Ba2CdB2O6, (100) film, about 8 Å thick, with Ca for the outermost Ba
functional: PBEsol+SOC
electron affinity: 2.89 eV

rhombohedral MnCo<sub>3</sub> in R-3m, no. 166
functional: MACE-MPA-0 (machine-learned potential)
remark: without LO-TO splitting
highest-frequency Γ mode without LO–TO splitting: 223 cm^-1

orthorhombic BeZn<sub>7</sub>Te<sub>8</sub> in Amm2, no. 38
functional: DD-RSH-CAM
computed largest eigenvalue gap in the neighborhood of the Fermi level: 2.765 eV
computed energy of the lowest unoccupied state relative to the highest occupied state: 2.765 eV

monoclinic TaRu<sub>5</sub> in C2/c, no. 15, neutral Ru-on-Ta antisite (Ru<sub>Ta</sub>), 36-atom supercell
functional: r²SCAN
average DOS within approximately ±0.4 eV of the Fermi level: 0.965 states/eV per atom

ordered Rb₀.₅K₁.₅NaAs in P3m1, #156, (112̄0)-oriented surface, 8.0 Å film
functional: r²SCAN+rVV10
IP: 2.51 eV

rhombohedral Au<sub>7</sub>In<sub>6</sub>Sn<sub>2</sub> in R3, no. 146, Zn substitutional on In (Zn<sub>In</sub>) (11-fold site), 1 of 12 replaced
functional: r²SCAN
substitution energy: -0.04 eV

monoclinic YScGe<sub>2</sub>O<sub>7</sub> in C2, no. 5
functional: HSE06
computed largest eigenvalue gap in the neighborhood of the Fermi level: 6.012 eV
computed energy of the lowest unoccupied state relative to the highest occupied state: 6.012 eV

AuCu3-type UPb3 in Pm-3m, Cd substituting for Pb, 1 in 24
functional: GGA-PBEsol
remark: not the ground state
average DOS within approximately ±0.4 eV of the Fermi level: 1.962 states/eV per atom
spin polarization P close to the Fermi level: 63.73 %
M<sub>tot</sub> per cell: 20.23 μB
highest spin magnetic moment among all atomic sites: 2.301 μB

tetragonal NiAgCu<sub>2</sub>(100) in I4/mmm, no. 139, film thickness 3.7 Å
functional: HISS
remark: doubtful
work function φ: 4.40 eV

rhombohedral V<sub>2</sub>HfTa<sub>2</sub>C<sub>5</sub> in R3m, no. 160, Si substitutional on C (Si<sub>C</sub>) (next to 3 Hf and 3 Ta), 1 of 20 replaced
functional: LDA
average DOS within approximately ±0.4 eV of the Fermi level: 0.375 states/eV per atom

tetragonal Nb<sub>4</sub>Mo<sub>5</sub> in I4/mmm, no. 139, Zr substitutional on Nb (Zr<sub>Nb</sub>), 1 of 12 replaced
functional: GGA-PBEsol
average DOS within approximately ±0.4 eV of the Fermi level: 0.622 states/eV per atom

C15b MgCu<sub>4</sub>Sn
functional: GGA-PBEsol
average DOS within approximately ±0.4 eV of the Fermi level: 0.209 states/eV per atom

trigonal La<sub>3</sub>Te<sub>2</sub>S(11-20) in P-3m1, no. 164, film thickness 8.6 Å
functional: TASK
work function φ: 1.93 eV

orthorhombic Nb<sub>5</sub>Ge in Cmmm, no. 65
functional: rev-vdW-DF2
average DOS within approximately ±0.4 eV of the Fermi level: 0.878 states/eV per atom

orthorhombic SnSi<sub>4</sub>C in Imm2, no. 44, neutral Si-on-C antisite (Si<sub>C</sub>), 30-atom supercell
functional: LDA
average DOS within approximately ±0.4 eV of the Fermi level: 0.127 states/eV per atom

tetragonal IrPt<sub>3</sub>(100) in P4/nmm, no. 129, film thickness 8.2 Å
functional: MS-PBEl
remark: doubtful: it includes the strain energy of another functional's geometry
surface energy γ: 2.43 J/m^2